Computed values

| crystal | symmetry | case | method | result |
|---|---|---|---|---|
| NaSr$_2$LaSe$_4$ | No. 10 | - | HSE06 hybrid DFT | average distance from the Se site to its 6 nearest neighbors 3.092 angstrom |
| platinum diselenide | No. 166 | pressure: 1 GPa | r²SCAN+D3(BJ) | relative volume change -2.540 % |
| CaLaAgS$_3$ | No. 11 | - | PET-OMat-S (machine-learned potential) | cell volume per atom 23.7 A^3/atom |
| BaAuGe$_3$ | No. 107 | - | GGA-PBEsol | ρλ figure of merit for basal-plane transport 14.69 10⁻¹⁶ Ω m²; (ρλ)_c 62.01 10⁻¹⁶ Ω m²; Poisson's ratio (Voigt–Reuss–Hill average) 0.286; polycrystalline longitudinal sound velocity 3.824 km/s; isotropic aggregate V$_S$ 2.093 km/s; Debye temperature from elastic constants 247.8 K |